Calculated properties

formula  space group  functional  calculated lowest direct bandgap [eV]  observed
In₂O₃  C2/m  GLLB-SC  2.563  In2O3 (bixbyite, Ia-3): band gap 2.9 eV (direct)